Computed values

- magnesium iron oxide (MgFeO2) (Pmmm, #47), (001) plane strained biaxially by +0.5%: DFT-r2SCAN net spin moment 0.0 μB per atom
- lead germanide (PbGe9) (Imm2, #44), uniaxially strained by -4.5% along [100]: DFT-PBE unit-cell edge length a 3.967 angstrom, b lattice parameter 20.93 angstrom, unit cell dimension c 6.017 angstrom, density 5.722 g/cm^3, mean nearest-neighbour distance 2.505 angstrom, shortest Pb–X distance (X in the first shell) 2.698 angstrom
- GaTlSeTe (P-6m2, #187), (0001) plane strained biaxially by -1.5%: PBE+D3(BJ) out-of-plane strain normal to (0001) 1.115 %
- B3N2As (Cm, #8): GFN1-xTB (tight binding) V/N 10 Å^3/atom
- W-Co-Al compound WCoAl10 (R-3, #148): PET-OMat-S (machine-learned potential) lowest zone-center optical phonon frequency (negative if imaginary) 99.06 cm-1
- tungsten sulfide (WS2) (P63/mmc, #194), uniaxially strained by +2% along [11-20]: DFT-r2SCAN (remark: doubtful: it includes the strain energy of another functional's geometry) strain energy per atom 0.110 meV/atom
- Ti-W-Ru-Ni compound TiWRu3Ni3 (Pmm2, #25), (100) plane strained biaxially by +1.5%: DFT-PBEsol V/N 13 Å^3/atom
- Ge3Sn (P-6m2, #187): DFT-HSE06 (remark: doubtful: the step to a band edge, which was taken from another method's bands, may not hold here) calculated band-gap energy 0.0 eV
- Sn4S7Se (P3m1), +4.5% uniaxial strain along [0001]: PBEsol+D3(BJ) average electron effective mass 0.37 mₑ
- Cu (Fm-3m), +1.6% biaxial strain in the (001) plane: DFT-PBE D(E) averaged from about 0.2 eV below to about 0.2 eV above EF 0.306 states/eV per atom, average electron speed at the Fermi level 10.86 10⁵ m/s, strain energy per atom 1.802 meV/atom
- tantalum cobalt germanide (TaCo6Ge6) (P6/mmm, #191): DFT (LDA) calculated band-gap energy 0.0 eV
- ReMoS2Se2 (Cm, #8), (100) plane strained biaxially by +3%: PBE+D3(BJ) longest Se–neighbour distance in the first coordination sphere 2.603 angstrom, out-of-plane strain normal to (100) -2.383 %
- Janus SnSSe (P3m1), at 0.5 GPa: DFT (LDA) V/N 23 Å^3/atom
- zinc lanthanum oxide (ZnLa2O4) (I4/mmm, #139): DFT-PBEsol lowest zone-center optical phonon frequency (negative if imaginary) -35.41 cm-1, orientationally averaged electronic relative permittivity εr,∞ 5.246, n_avg (long-wavelength limit, mean over directions) 2.290, birefringence (ne − no) 0.150
- hexagonal AlYO3 (P63/mmc, #194), biaxially strained by +4.5% in the (11-20) plane, cell otherwise fixed: PET-OMat-S (machine-learned potential) strain energy per atom 54.13 meV/atom, average in-plane stress (σxx + σyy)/2 (tensile > 0) 14.39 GPa
- Lu-Mn-Al compound LuMn4Al8 (I4/mmm, #139), sheared by +3.6% between the [110] and [001] axes: WC calculated band-gap energy 0.0 eV
- VTi3Si2Ge2 (Pmmm, #47): DFT (LDA) ΔEf -0.5 eV per atom
- Sn2GeSi (P-4m2, #115): DFT (LDA) G_Hill 40.20 GPa, polycrystalline Young's modulus (Hill) 98.77 GPa, C11 119.9 GPa, C12 21.09 GPa, C13 40.95 GPa
- SnPtS2Se2, sheet, -1.2% biaxial strain in its plane: HSEsol (remark: doubtful) conduction band minimum below the vacuum level 4.9 eV
- Bi4Te3Se3, atomically thin sheet: DFT-PBE conduction band minimum below the vacuum level 4.8 eV
- SiCO4 (C2): HSE06@PBE calculated band-gap energy 8.2 eV
- ZnGeI4, atomically thin sheet: WC calculated band-gap energy 1.6 eV
- mercury gallium arsenide (HgGa2As2) (Cmmm, #65): DFT-PBEsol (remark: doubtful: it includes the strain energy of another functional's geometry) ΔEf 0.1 eV per atom
- Ru (Fm-3m, #225): MACE-MPA-0 (machine-learned potential) G_Hill 214.8 GPa, polycrystalline Young's modulus (Hill) 527.0 GPa, C11 524.3 GPa, C12 220.6 GPa, C44 270.9 GPa, isotropic Poisson ratio (VRH) 0.227 [lab value: Ru (P63/mmc): shear modulus 172.6 GPa, Young's modulus 414 GPa (annealed); Ru (hcp, P63/mmc): Poisson's ratio 0.25]
- Ag2MgSiS4 (I-42m, #121): MACE-MPA-0 (machine-learned potential) relative energy vs. I-4 ordering 20.34 meV/atom
- bismuth oxide (Bi2O3) (R-3c, #167): DFT-r2SCAN density 9.579 g/cm^3, mean nearest-neighbour distance 2.254 angstrom, unit-cell edge length a 6.362 angstrom, unit cell dimension c 13.83 angstrom, mean distance between the bismuth site and the 3 closest atoms 2.254 angstrom [lab value: Bi2O3 (phase not stated): density 9.044 g/cm³ (from fused basic nitrate)]
- Li2TaNbO6 (R-3), +0.8% uniaxial strain along [0001]: MACE-MPA-0 (machine-learned potential) V/N 11 Å^3/atom
- Mo2AlCu (Pmm2), at 8 GPa: DFT-PBE D(EF) 0.636 states/eV per atom, average electron speed at the Fermi level 3.600 10⁵ m/s
- BaMn4O8 (R-3m): MS2 (remark: doubtful: it includes the strain energy of another functional's geometry) ΔEf -2.3 eV per atom
- Cd3SeTe2 (I-4m2), -1.6% biaxial strain in the (001) plane: PBE0@PBE (remark: doubtful: the k-mesh, or the interpolation on it, may be too coarse) calculated band-gap energy 2.0 eV
- B2PAs (P-4m2): DFT-r2SCAN C33 324.8 GPa, C44 175.2 GPa, isotropic Poisson ratio (VRH) 0.128, Vickers hardness (empirical model) 23.30 GPa, longitudinal sound speed in the polycrystalline material 9.293 km/s, speed of sound (shear waves, polycrystal) 6.068 km/s
- rhombohedral Al4C3, (11-20) plane strained biaxially by +4.5%: DFT-PBEsol lowest zone-center optical phonon frequency (negative if imaginary) 164.1 cm-1, orientationally averaged electronic relative permittivity εr,∞ 8.629, n_avg (long-wavelength limit, mean over directions) 2.938 [lab value: unstrained Al4C3 (R-3m): refractive index 2.7 (at 589 nm, single value)]